Calculated properties

When Zn2SnO4 (space group Cmmm) is calculated with CAM-B3LYP, the atomic volume is 11.8 A^3/atom.
When ordered Hf1.5Ti1.5In (space group C222, No. 21) is calculated with DFT-HSE06, the atomic volume is 20.0 A^3/atom.
When Na2HfSO6 (space group R-3, No. 148) is calculated with DFT-PBEsol, the atomic volume is 10.1 A^3/atom.
When Al5P2As2Bi (space group R3m) (-0.5% biaxial strain in the (0001) plane) is calculated with optB88-vdW, the atomic volume is 23.8 A^3/atom.